Formula & Case & Method & Remark & Result \\
\hline
interstitial oxygen near the interface between amorphous HfO2 and the underlying amorphous InGa3Zn2O8 & 0.7 Å into the amorphous HfO2 from interface 1, bonded to 1 O at charge +2, bonded to 2 Hf + 2 Zn at charge -2, Fermi level at the VBM of amorphous InGa3Zn2O8, against O2 molecules & HISS & one site in one model; not converged with the cell's size; not checked against measurements & defect formation energy E_f for q = +2 -3.10 eV \\
HCO adsorbed on Rh(211) precovered with 1.7 acac per nm² & 1.78 nm² cell, acac: acetylacetonate & RPBE//rev-vdW-DF2 & the same calculation in rev-vdW-DF2 missed its lab check on clean surfaces & E_form (ref. CH4(g), H2O(g), H2(g)) 1.57 eV \\